crystal & system & theory & remark & ⟨d(M–NH3)⟩ for NH3 bound to 1 cation on the P− face [Å] & mean Bader charge on NH3 bonded to 1 cation at the negative polar face [e] & mean M–(μ_2-O) bond distance on the face with negative bound charge [Å] & average partial charge (Bader) of O with cation coordination number 2 at the negative polar surface [e] & mean M–(μ_3-O) bond distance on the face with negative bound charge [Å] & average partial charge (Bader) of O with cation coordination number 3 at the negative polar surface [e] \\
\hline
Pca2_1 HfO2 (111) slab in vacuum (5 cation layers) & polar c axis, coverage of 3 NH3 per 45 Å² on each face & r2SCAN+rVV10 & not checked against measurements & 2.37 & 0.03 & 2.04 & -1.30 & 2.11 & -1.32 \\